Relaxed structures from a DFT study of interstitial H near the interface of amorphous HfO2 on amorphous Al2O3

They can include metastable forms and reference structures, such as a clean host or a free molecule. Learned potentials proposed many of the starting structures, and made any amorphous part.

A periodic cell (Al52HHf40O158, net moment 1 μB), relaxed in r2SCAN:
251
Lattice="11 0 0 0 11 0 0 0 23.3476" pbc="T T T"
Al 7.76 5.768 0.005
Al 3.289 7.194 0.021
O 0.734 4.552 0.136
Hf 0.024 6.598 0.214
Hf 1.17 9.54 0.339
Hf 4.672 2.325 0.44
O 2.389 0.206 0.522
O 9.649 3.112 0.5
O 3.737 5.481 0.516
O 7.114 7.294 0.642
Hf 8.157 1.859 0.791
Hf 4.5 10.024 0.975
O 10.043 8.277 1.11
Hf 8.056 8.993 1.056
O 1.712 7.634 1.172
O 4.404 7.847 1.333
O 8.586 0.011 1.48
O 7.455 4.985 1.587
O 0.966 1.976 1.658
O 6.3 9.859 1.793
Hf 5.332 5.848 1.86
O 4.378 1.158 1.991
O 5.036 3.782 1.957
O 10.174 5.683 2.001
Hf 0.052 3.806 2.142
O 0.83 9.896 2.341
O 7.022 1.77 2.581
O 3.385 9.949 2.629
Hf 2.317 0.749 2.733
O 1.627 4.443 3.036
Hf 2.862 8.009 3.076
Hf 10.623 8.349 3.125
O 8.422 9.037 3.15
Hf 8.407 5.259 3.331
O 3.873 6.29 3.322
Hf 7.364 10.914 3.377
O 9.525 3.48 3.514
O 6.577 6.457 3.495
Hf 5.286 2.642 3.653
O 1.14 7.206 3.736
O 3.471 1.838 4.113
O 9.386 6.958 4.173
O 7.073 3.959 4.341
O 1.229 0.887 4.418
O 8.96 0.576 4.472
O 4.491 4.231 4.622
Hf 2.588 5.151 4.61
Hf 7.436 7.929 4.728
O 6.35 9.742 4.733
O 3.198 8.558 4.944
O 10.735 9.166 4.955
O 6.444 1.541 5.109
Hf 8.373 2.514 5.077
Hf 10.748 0.112 5.463
O 1.87 3.497 5.527
Hf 5.679 5.542 5.686
O 7.709 6.035 5.769
O 5.723 7.57 5.85
Hf 10.535 7.143 6.034
Hf 4.619 9.266 6.044
O 4.186 0.259 6.06
Hf 2.629 1.625 6.057
O 10.014 5.02 6.053
O 1.299 6.005 6.071
O 10.269 2.064 6.236
O 8.569 8.556 6.229
O 3.778 5.859 6.49
O 1.443 0.013 6.77
O 8.047 3.169 6.923
O 4.344 2.814 7.028
Hf 0.596 4.072 6.989
Hf 5.641 1.22 7.196
O 0.916 8.192 7.289
O 7.713 0.815 7.424
O 9.916 10.574 7.388
Hf 8.404 5.093 7.456
O 6.233 5.013 7.579
Hf 7.939 9.813 7.574
Hf 2.503 6.898 7.708
O 5.881 10.079 7.691
O 1.671 2.432 7.787
O 9.69 6.814 7.83
O 3.688 8.643 7.868
Hf 9.39 1.727 8.13
Hf 0.699 9.941 8.298
O 10.022 3.779 8.398
O 1.476 5.234 8.421
O 3.924 0.71 8.646
Hf 4.835 4.016 8.672
O 6.008 2.355 8.937
O 0.117 0.866 9.238
O 8.228 8.86 9.229
O 4.043 5.923 9.331
Hf 4.363 9.842 9.435
Hf 2.287 1.622 9.548
O 8.37 5.486 9.541
O 2.162 10.267 9.743
O 3.106 3.532 9.763
Hf 9.488 7.329 9.803
O 1.936 7.255 9.908
O 10.901 8.84 9.911
O 8.963 2.191 10.121
O 5.828 8.408 10.087
Hf 2.008 5.215 10.363
O 5.988 10.905 10.401
Hf 9.545 4.109 10.453
O 0.594 3.685 10.65
O 5.658 3.969 10.813
Hf 5.718 1.841 10.892
Hf 4.676 7.015 10.905
O 10.604 6.013 10.977
Hf 7.436 9.616 11.031
Hf 10.246 0.693 11.129
O 3.833 1.454 11.191
O 3.622 8.781 11.164
Hf 1.531 8.842 11.264
O 1.386 1.392 11.447
O 8.528 7.855 11.523
O 8.377 0.212 11.972
O 3.18 5.953 11.984
O 6.281 6.386 12.037
O 8.363 4.274 12.113
Al 6.611 4.624 12.11
O 10.98 10.123 12.186
Al 0.816 2.98 12.277
Al 2.821 1.169 12.643
O 6.551 2.071 12.723
O 10.313 2.09 12.657
Al 10.741 6.189 12.75
O 1.071 7.426 12.879
Al 7.571 7.302 12.957
O 6.893 9.051 12.953
O 0.638 4.676 13.054
O 2.192 10.471 13.168
O 2.24 2.806 13.36
Al 8.248 1.202 13.468
O 4.321 0.624 13.597
O 9.101 6.249 13.562
Al 2.784 6.585 13.614
O 6.632 4.521 13.903
Al 0.386 10.643 13.886
O 3.556 8.18 13.963
Al 8.421 4.45 14.062
Al 5.672 1.541 14.187
H 0.663 8.387 14.159
Al 3.626 10.018 14.225
O 9.623 0.229 14.436
O 8.632 2.698 14.427
O 4.415 5.841 14.443
O 6.992 0.426 14.591
Al 1.519 4.074 14.639
Al 6.854 9.646 14.626
O 6.788 7.314 14.734
O 0.424 9.081 14.842
O 0.856 1.104 14.917
Al 10.258 2.088 14.996
O 1.969 5.818 15.037
Al 4.91 7.521 14.994
Al 5.402 4.579 15.147
O 10.829 3.83 15.315
O 5.192 9.457 15.265
O 5.241 2.753 15.445
O 8.26 9.192 15.638
O 3.146 10.853 15.743
O 8.429 5.161 15.826
Al 8.198 7.351 15.92
Al 2.218 1.35 16.013
O 2.383 3.192 15.962
O 9.954 7.075 16.229
Al 9.173 10.695 16.209
Al 10.236 5.17 16.445
Al 0.069 8.415 16.478
O 9.82 1.452 16.582
O 4.262 7.308 16.641
Al 2.301 6.255 16.785
O 5.834 4.919 16.885
Al 4.333 10.309 17.002
Al 5.528 2.365 17.223
O 1.625 7.896 17.155
O 0.736 5.496 17.323
O 10.429 9.882 17.285
Al 7.609 4.724 17.371
O 5.375 0.672 17.49
O 7.232 2.908 17.467
O 7.316 7.158 17.475
O 8.016 0.126 17.582
O 2.539 1.558 17.718
Al 8.575 1.809 17.676
Al 2.529 3.392 17.761
Al 5.563 7.606 17.784
O 3.184 5.157 17.883
O 9.583 4.432 17.984
O 5.489 9.315 17.975
O 2.935 10.088 18.171
O 4.411 3.164 18.426
Al 4.885 4.979 18.463
Al 6.756 10.404 18.592
Al 2.086 8.681 18.661
O 1.153 3.54 18.926
Al 0.173 5.049 19.011
Al 10.636 10.454 19.042
O 7.591 5.196 19.107
Al 2.673 0.529 19.232
O 5.247 6.604 19.162
O 9.179 2.151 19.25
Al 7.959 7.067 19.258
O 7.58 8.98 19.423
O 0.837 0.654 19.476
O 9.665 6.99 19.489
O 0.563 9.025 19.495
Al 8.804 3.943 19.656
O 1.087 6.313 19.922
O 2.986 7.994 19.974
O 6.682 0.508 20.087
Al 0.958 2.305 20.175
O 2.716 2.013 20.281
O 5.32 4.476 20.282
O 9.443 10.809 20.3
Al 3.936 3.243 20.399
Al 10.968 7.627 20.406
O 3.763 10.687 20.516
Al 8.246 1.339 20.553
O 10.278 4.328 20.564
Al 2.65 6.361 20.775
O 7.822 3.115 20.91
Al 5.699 6.15 20.974
O 7.206 7.09 20.957
O 2.939 4.577 21.105
Al 7.222 8.832 21.142
Al 3.956 8.939 21.15
Al 5.26 0.363 21.251
O 5.037 2.293 21.429
O 5.636 9.443 21.537
Al 6.35 3.55 21.659
O 4.294 7.017 21.705
O 0.449 2.445 21.887
Al 9.565 10.635 22.047
O 0.071 8.153 22.117
O 8.499 1.023 22.295
Al 10.362 3.912 22.351
O 6.384 5.17 22.402
O 1.913 6.395 22.421
O 8.376 9.353 22.391
O 9.415 5.59 22.72
O 3.103 9.008 22.79
O 0.076 10.985 22.843
Al 2.483 4.604 22.89
O 5.146 0.436 23.03
O 2.806 2.84 23.215
Al 1.325 1.591 23.263
O 6.602 2.763 23.298

A periodic cell (Al52HHf40O158, charge +1), relaxed in r2SCAN:
251
Lattice="11 0 0 0 11 0 0 0 23.3476" pbc="T T T"
Al 3.307 7.172 0.035
O 0.754 4.529 0.145
Hf 0.047 6.573 0.235
Hf 1.198 9.52 0.356
O 2.42 0.184 0.542
Hf 4.689 2.299 0.455
O 9.674 3.094 0.507
O 3.75 5.46 0.536
O 7.141 7.294 0.589
Hf 8.179 1.853 0.819
Hf 4.524 9.996 0.998
O 10.076 8.258 1.137
Hf 8.086 8.966 1.099
O 1.744 7.619 1.172
O 4.431 7.83 1.338
O 8.605 10.995 1.479
O 7.474 4.993 1.575
O 0.983 1.95 1.676
O 6.325 9.836 1.813
Hf 5.354 5.817 1.855
O 4.417 1.143 2.017
O 5.062 3.757 1.957
O 10.194 5.665 2.006
Hf 0.079 3.786 2.145
O 0.875 9.879 2.357
O 7.073 1.774 2.623
O 3.428 9.935 2.664
Hf 2.343 0.73 2.753
O 1.654 4.415 3.039
Hf 2.9 7.992 3.08
Hf 10.67 8.326 3.143
O 8.453 9.035 3.172
Hf 8.431 5.268 3.32
O 3.912 6.274 3.327
Hf 7.385 10.899 3.383
O 9.545 3.486 3.515
O 6.603 6.465 3.483
Hf 5.293 2.629 3.664
O 1.183 7.174 3.707
O 3.48 1.829 4.131
O 9.421 6.955 4.177
O 7.087 3.968 4.333
O 1.258 0.864 4.438
O 8.973 0.559 4.479
O 4.511 4.221 4.61
Hf 2.607 5.151 4.604
Hf 7.463 7.924 4.731
O 6.366 9.744 4.737
Hf 8.395 2.512 5.031
O 3.21 8.509 4.967
O 10.777 9.148 4.969
O 6.458 1.544 5.135
Hf 10.768 0.096 5.467
O 1.902 3.505 5.559
Hf 5.718 5.542 5.641
O 7.748 6.038 5.751
O 5.757 7.572 5.86
O 1.326 6.036 6.046
Hf 4.64 9.269 6.021
O 4.182 0.252 6.064
Hf 2.63 1.62 6.081
O 10.052 5.069 6.113
Hf 10.525 7.164 6.074
O 10.294 2.083 6.169
O 8.591 8.586 6.218
O 3.814 5.845 6.471
O 1.428 0.009 6.81
O 8.098 3.163 6.894
O 4.342 2.804 6.99
Hf 0.634 4.117 7.002
Hf 5.654 1.227 7.171
O 0.917 8.19 7.305
O 9.908 10.612 7.39
O 7.728 0.806 7.48
O 6.275 4.997 7.525
Hf 8.422 5.098 7.478
Hf 7.928 9.82 7.566
Hf 2.555 6.932 7.65
O 5.883 10.099 7.682
O 1.615 2.421 7.823
O 3.701 8.677 7.839
O 9.596 6.902 7.852
Hf 9.418 1.79 8.048
Hf 0.665 9.922 8.33
O 10.065 3.793 8.409
O 1.492 5.319 8.404
O 3.883 0.768 8.642
Hf 4.869 4.019 8.609
O 6.006 2.352 8.909
O 0.01 0.814 9.319
O 4.109 5.891 9.289
O 8.412 9.234 9.356
Hf 4.306 9.909 9.402
O 8.381 5.457 9.541
Hf 2.249 1.64 9.578
O 3.168 3.51 9.693
O 2.137 10.32 9.728
O 2.211 7.298 9.928
Hf 9.447 7.318 9.851
O 10.993 8.689 9.907
O 8.859 2.156 9.975
O 5.813 8.431 10.005
Hf 2.162 5.223 10.295
O 5.889 10.934 10.397
Hf 9.575 4.03 10.504
O 0.738 3.794 10.577
O 5.633 3.977 10.784
Hf 5.667 1.887 10.868
Hf 4.554 7.109 10.853
O 10.534 6.039 10.997
Hf 7.268 9.589 11.041
Hf 10.218 0.804 11.2
O 3.782 1.494 11.23
O 3.658 8.931 11.214
Hf 1.546 8.86 11.309
O 1.315 1.445 11.534
O 8.393 7.853 11.483
O 8.301 0.239 11.772
Al 6.534 4.741 12.045
O 3.216 5.933 12.007
O 6.156 6.481 12.019
O 10.153 2.577 12.14
O 8.268 4.399 12.05
O 10.996 10.115 12.094
Al 0.841 3.137 12.223
Al 2.787 1.233 12.684
O 6.516 2.045 12.706
Al 10.743 6.254 12.755
O 1.123 7.421 12.802
Al 7.497 7.316 12.954
O 6.844 9.084 12.974
O 0.579 4.727 13.118
O 2.181 10.499 13.136
Al 8.169 1.271 13.332
O 2.217 2.886 13.354
O 9.065 6.324 13.56
Al 2.74 6.613 13.615
O 4.249 0.692 13.707
O 6.597 4.605 13.845
Al 0.399 10.69 13.79
O 9.783 0.56 13.872
Al 8.382 4.505 13.957
O 3.537 8.209 13.973
Al 5.667 1.557 14.217
Al 3.607 10.027 14.199
O 8.657 2.767 14.298
O 4.377 5.898 14.489
O 7.041 0.45 14.553
Al 6.851 9.68 14.636
Al 1.504 4.065 14.667
O 6.765 7.356 14.743
O 0.856 1.157 14.911
Al 10.209 2.054 14.97
Al 4.884 7.56 15.015
Al 5.398 4.644 15.119
O 1.937 5.821 15.058
O 0.545 9.412 15.136
O 5.184 9.511 15.268
O 5.248 2.851 15.368
O 10.833 3.753 15.379
H 1.417 9.737 15.489
O 8.316 9.206 15.58
O 2.953 10.677 15.745
O 8.407 5.193 15.795
Al 8.203 7.262 15.876
Al 2.223 1.33 16.014
O 2.417 3.182 15.97
O 9.968 7.068 16.178
O 9.592 1.23 16.419
Al 10.22 5.125 16.433
Al 9.057 10.513 16.505
Al 0.037 8.389 16.557
O 4.311 7.42 16.684
Al 2.228 6.227 16.802
O 5.842 4.946 16.875
Al 4.32 10.255 16.959
Al 5.458 2.41 17.131
O 5.177 0.75 17.155
O 1.607 7.882 17.194
Al 7.611 4.673 17.343
O 0.683 5.487 17.349
O 7.185 2.876 17.402
O 7.369 7.213 17.482
O 10.318 9.758 17.505
Al 8.478 1.748 17.643
O 7.892 0.066 17.709
O 2.475 1.53 17.725
Al 2.53 3.373 17.77
Al 5.619 7.651 17.816
O 9.538 4.342 17.927
O 3.175 5.181 17.878
O 5.532 9.377 18.041
O 2.955 10.057 18.192
O 4.389 3.176 18.397
Al 4.885 5.003 18.446
Al 2.123 8.645 18.698
Al 6.837 10.243 18.817
O 1.156 3.536 18.937
Al 0.157 5.046 19.041
O 7.604 5.156 19.077
Al 2.692 0.504 19.236
O 9.137 2.087 19.192
O 5.311 6.609 19.173
Al 10.68 10.399 19.19
Al 8.003 6.982 19.279
O 0.857 0.63 19.535
O 9.73 6.88 19.469
O 7.662 8.865 19.547
Al 8.802 3.882 19.621
O 0.626 8.982 19.589
O 1.122 6.268 19.949
O 3.04 7.943 19.98
O 6.684 0.473 20.132
Al 1 2.301 20.194
O 2.753 1.997 20.264
O 5.342 4.453 20.259
Al 3.967 3.229 20.392
Al 10.995 7.562 20.439
O 9.441 10.79 20.361
O 10.265 4.269 20.546
O 3.782 10.655 20.533
Al 8.259 1.312 20.57
Al 2.683 6.325 20.795
O 7.828 3.079 20.891
Al 5.714 6.101 20.988
O 7.271 6.972 21.012
O 2.971 4.545 21.123
Al 3.984 8.903 21.165
Al 5.263 0.338 21.281
Al 7.254 8.703 21.267
O 5.051 2.268 21.434
O 5.671 9.389 21.535
Al 6.368 3.507 21.671
O 4.325 6.981 21.726
O 0.479 2.432 21.899
O 0.065 8.104 22.138
Al 9.565 10.635 22.115
O 8.508 1.024 22.317
Al 10.378 3.891 22.355
O 6.369 5.115 22.425
O 1.937 6.369 22.433
O 8.409 9.329 22.441
O 9.441 5.559 22.715
O 3.126 8.985 22.796
Al 2.505 4.577 22.907
O 0.099 10.97 22.866
O 5.164 0.403 23.047
O 2.824 2.813 23.232
Al 1.345 1.567 23.283
O 6.621 2.724 23.308
Al 7.773 5.753 23.321

A periodic cell (Al52HHf40O158, charge +1), relaxed in r2SCAN:
251
Lattice="11 0 0 0 11 0 0 0 23.3476" pbc="T T T"
Al 7.812 5.721 0.014
Al 3.337 7.162 0.033
O 0.774 4.516 0.154
Hf 0.068 6.553 0.293
Hf 1.215 9.519 0.367
O 2.434 0.176 0.539
Hf 4.712 2.295 0.455
O 9.686 3.083 0.504
O 3.781 5.449 0.529
O 7.147 7.252 0.623
Hf 8.18 1.851 0.819
Hf 4.531 9.993 0.993
Hf 8.075 8.943 1.091
O 1.763 7.616 1.169
O 10.063 8.232 1.168
O 4.444 7.823 1.346
O 8.614 10.985 1.453
O 7.486 4.962 1.603
O 1.002 1.944 1.684
O 6.33 9.827 1.81
Hf 5.365 5.818 1.874
O 4.418 1.143 2.02
O 5.068 3.754 1.966
O 10.187 5.631 2.011
Hf 0.077 3.764 2.166
O 0.877 9.889 2.355
O 7.064 1.763 2.614
O 3.432 9.931 2.661
Hf 2.354 0.728 2.77
O 1.645 4.423 3.048
Hf 2.897 7.991 3.086
Hf 10.653 8.375 3.17
O 8.446 9.045 3.176
O 3.905 6.273 3.333
Hf 8.436 5.262 3.353
Hf 7.385 10.896 3.383
O 9.547 3.475 3.539
O 6.601 6.463 3.494
Hf 5.29 2.627 3.672
O 1.162 7.205 3.691
O 3.477 1.833 4.142
O 9.42 6.967 4.181
O 7.086 3.964 4.346
O 8.967 0.563 4.489
O 1.256 0.862 4.451
O 4.508 4.222 4.619
Hf 2.604 5.148 4.619
Hf 7.454 7.934 4.738
O 6.35 9.75 4.728
O 3.199 8.512 4.974
O 10.762 9.172 5
O 6.451 1.547 5.147
Hf 8.384 2.51 5.061
Hf 10.763 0.12 5.497
O 1.889 3.51 5.572
Hf 5.707 5.552 5.645
O 7.741 6.045 5.749
O 5.749 7.582 5.865
O 1.312 6.054 6.037
Hf 4.629 9.277 6.027
O 4.169 0.257 6.072
Hf 2.624 1.63 6.11
O 10.037 5.081 6.125
Hf 10.509 7.179 6.091
O 10.278 2.094 6.195
O 8.57 8.602 6.229
O 3.8 5.857 6.47
O 1.409 0.024 6.841
O 8.084 3.174 6.917
O 4.33 2.809 6.995
Hf 0.618 4.128 7.014
Hf 5.64 1.232 7.181
O 0.899 8.21 7.314
O 9.888 10.627 7.42
O 7.715 0.819 7.5
O 6.263 5.008 7.523
Hf 8.406 5.111 7.49
Hf 2.535 6.957 7.645
Hf 7.911 9.831 7.587
O 5.868 10.11 7.687
O 1.588 2.435 7.836
O 3.684 8.694 7.841
O 9.578 6.918 7.864
Hf 9.404 1.804 8.088
O 10.05 3.814 8.43
O 1.475 5.346 8.398
Hf 0.628 9.935 8.362
O 3.841 0.779 8.65
Hf 4.864 4.029 8.619
O 5.985 2.351 8.92
O 4.108 5.897 9.307
O 10.984 0.837 9.366
O 8.37 9.237 9.381
Hf 4.262 9.924 9.419
O 8.34 5.486 9.544
Hf 2.198 1.653 9.603
O 3.161 3.514 9.671
O 2.101 10.338 9.753
O 2.212 7.317 9.927
Hf 9.398 7.333 9.87
O 10.97 8.67 9.91
O 8.827 2.185 9.999
O 5.77 8.446 10.024
Hf 2.18 5.234 10.278
O 5.839 10.939 10.412
Hf 9.556 4.074 10.522
O 0.76 3.831 10.573
O 5.597 3.978 10.786
Hf 5.606 1.889 10.869
Hf 4.508 7.137 10.875
O 10.472 6.056 11.04
Hf 7.224 9.598 11.071
O 3.714 1.511 11.228
O 3.616 8.961 11.241
Hf 10.161 0.879 11.274
Hf 1.501 8.88 11.33
O 8.338 7.855 11.506
O 1.266 1.475 11.595
O 8.231 0.263 11.772
O 3.153 5.965 12.02
O 6.094 6.478 12.042
O 10.136 2.737 12.099
O 8.217 4.457 12.075
Al 6.475 4.739 12.066
O 10.976 10.136 12.061
Al 0.849 3.201 12.234
Al 2.748 1.235 12.709
O 6.477 2.077 12.698
Al 10.698 6.274 12.791
O 1.054 7.468 12.865
Al 7.434 7.317 12.974
O 6.793 9.078 13.005
O 0.601 4.782 13.149
O 2.128 10.479 13.197
Al 8.117 1.322 13.325
O 2.233 2.929 13.365
O 4.258 0.637 13.619
O 9.846 0.78 13.627
O 9.026 6.361 13.628
Al 2.663 6.613 13.638
Al 0.361 10.746 13.775
O 6.525 4.543 13.865
Al 8.317 4.507 13.977
O 3.503 8.188 13.998
Al 5.63 1.535 14.183
Al 3.57 10.017 14.237
O 8.617 2.785 14.33
O 7.018 0.457 14.53
O 4.312 5.824 14.502
Al 1.515 4.092 14.691
O 6.68 7.251 14.733
Al 6.817 9.695 14.667
O 0.873 1.186 14.884
Al 10.216 2.083 14.929
Al 4.838 7.494 15.008
H 10.69 8.759 14.963
Al 5.33 4.567 15.141
O 1.9 5.848 15.12
O 10.743 9.711 15.104
O 5.162 9.474 15.306
O 5.216 2.741 15.434
O 10.842 3.761 15.386
O 8.222 9.108 15.576
O 8.387 5.131 15.798
Al 8.148 7.241 15.838
O 3.106 10.832 15.76
Al 2.2 1.339 16.028
O 2.409 3.193 15.993
O 9.688 1.113 16.322
O 9.877 7.011 16.319
Al 10.207 5.101 16.441
Al 9.351 10.286 16.371
O 4.19 7.314 16.681
Al 2.288 6.291 16.842
O 5.821 4.868 16.891
Al 4.349 10.286 16.977
Al 5.528 2.339 17.197
Al 7.595 4.623 17.325
O 7.263 2.813 17.392
O 0.65 5.56 17.409
O 7.292 7.17 17.438
O 1.513 7.834 17.39
O 5.368 0.656 17.451
Al 8.543 1.597 17.548
O 8.008 10.931 17.57
O 2.541 1.524 17.735
Al 10.719 7.789 17.65
O 10.276 9.56 17.714
Al 2.589 3.346 17.779
Al 5.547 7.588 17.78
O 9.616 4.293 17.944
O 3.159 5.146 17.928
O 5.477 9.287 18.006
O 2.982 10.07 18.183
O 4.423 3.141 18.422
Al 4.881 4.961 18.47
Al 6.776 10.307 18.63
Al 2.176 8.689 18.741
O 1.206 3.463 18.941
Al 0.214 4.909 19.042
O 7.688 5.176 19.04
O 9.161 2 19.128
Al 2.738 0.493 19.244
O 5.309 6.572 19.165
Al 7.97 7.05 19.184
O 9.809 7.183 19.189
Al 10.688 10.377 19.258
O 0.895 0.598 19.537
O 7.608 8.91 19.454
Al 8.822 3.805 19.559
O 0.693 8.979 19.697
O 1.051 6.209 20.012
O 3.055 7.902 19.997
O 6.702 0.43 20.089
Al 1.04 2.245 20.215
O 2.788 1.964 20.298
O 5.37 4.441 20.266
Al 3.996 3.205 20.413
O 9.466 10.767 20.427
Al 8.268 1.259 20.528
O 10.251 4.258 20.527
Al 0.024 7.561 20.511
O 3.809 10.619 20.533
O 7.829 3.028 20.816
Al 2.684 6.294 20.795
O 7.331 7.012 20.931
Al 5.774 6.106 20.974
O 2.983 4.525 21.12
Al 7.276 8.76 21.179
Al 4.018 8.869 21.177
Al 5.3 0.307 21.271
O 5.091 2.249 21.433
Al 6.41 3.495 21.649
O 5.691 9.379 21.565
O 4.371 6.967 21.729
O 0.495 2.425 21.9
O 0.043 8.075 22.184
Al 9.544 10.649 22.18
O 8.476 1.034 22.31
Al 10.395 3.888 22.356
O 6.467 5.119 22.375
O 1.964 6.361 22.437
O 8.4 9.315 22.438
O 9.471 5.553 22.713
O 3.144 8.972 22.797
Al 2.525 4.569 22.915
O 0.099 10.967 22.894
O 5.184 0.402 23.047
O 2.844 2.804 23.232
Al 1.362 1.564 23.294
O 6.638 2.75 23.306
